First-principles data

Task: estimate the PBEsol on HSE06 bands+SOC result for holes in MgZn7Se8 (F-43m).
Answer: high-energy cut-off of the phonon spectrum 39 meV

Q: What does r²SCAN give for BaRhCuZn (R3m)?
A: The high-energy cut-off of the phonon spectrum is 30 meV.

Q: What does PBEsol+SOC give for Hf2NbTe2 (I4/mmm)?
A: The high-energy cut-off of the phonon spectrum is 28 meV.

Q: What does PBEsol+SOC give for indium monoantimonide-IV (No. 63)?
A: The high-energy cut-off of the phonon spectrum is 18 meV.

Q: What does PBEsol on HSE06 bands+SOC give for holes in alpha-AlF3 (R-3c) (remark: At their thermal speed the carriers would travel less than 0.5 nm between collisions, so transport in bands, which the calculation assumes, doesn't hold)?
A: The high-energy cut-off of the phonon spectrum is 101 meV.

Task: estimate the r²SCAN result for Ta4NbRh (No. 65).
Answer: high-energy cut-off of the phonon spectrum 30 meV

Q: What does PBEsol on HSE06 bands+SOC give for positive charge carriers (holes) in Zn8TeSe7 (No. 216)?
A: The high-energy cut-off of the phonon spectrum is 30 meV.

Task: estimate the r²SCAN result for LaY5In6 (No. 71).
Answer: high-energy cut-off of the phonon spectrum 22 meV

Task: estimate the r²SCAN result for BaPtSn3 (No. 107).
Answer: high-energy cut-off of the phonon spectrum 22 meV

Task: estimate the r²SCAN result for CrB-type NdPt.
Answer: high-energy cut-off of the phonon spectrum 18 meV

Q: What does r²SCAN give for TiNi2Cu (No. 59)?
A: The high-energy cut-off of the phonon spectrum is 36 meV.

Task: estimate the r²SCAN result for Zr3Cu2Zn (Fd-3m).
Answer: high-energy cut-off of the phonon spectrum 28 meV

Task: estimate the r²SCAN result for Hf3Cu4Si2 (P-62m).
Answer: high-energy cut-off of the phonon spectrum 48 meV

Task: estimate the r²SCAN result for TmTl3 (Pm-3m).
Answer: high-energy cut-off of the phonon spectrum 14 meV

Task: estimate the r²SCAN result for Hf4CN3 (No. 221).
Answer: high-energy cut-off of the phonon spectrum 79 meV

Q: What does r²SCAN give for Y2VIr3 (No. 166)?
A: The high-energy cut-off of the phonon spectrum is 33 meV.

Task: estimate the r²SCAN result for CaScPt2 (No. 123).
Answer: high-energy cut-off of the phonon spectrum 35 meV

Task: estimate the r²SCAN result for CaGa2Al2 (I4/mmm).
Answer: high-energy cut-off of the phonon spectrum 37 meV

Task: estimate the PBEsol+SOC result for PtSi (Cmcm).
Answer: high-energy cut-off of the phonon spectrum 55 meV

Q: What does r²SCAN give for CaRh2P2 (I4/mmm)?
A: The high-energy cut-off of the phonon spectrum is 52 meV.

Task: estimate the r²SCAN result for barium monosilicide (BaSi) (No. 63).
Answer: high-energy cut-off of the phonon spectrum 41 meV

Q: What does r²SCAN give for YIr2Si2 (I4/mmm)?
A: The high-energy cut-off of the phonon spectrum is 61 meV.

Q: What does r²SCAN give for CaZn4 (No. 139)?
A: The high-energy cut-off of the phonon spectrum is 27 meV.

Q: What does r²SCAN give for Mg2IrAg2 (I4/mmm)?
A: The high-energy cut-off of the phonon spectrum is 41 meV.